DFT results

Calculations on N substituting for O (4-fold site) in InAl3O6 (R3) (16.7% N) with PBEsol yield a total magnetic moment per cell of 1 μB and a maximum spin magnetic moment on a single atom of 0.551 μB.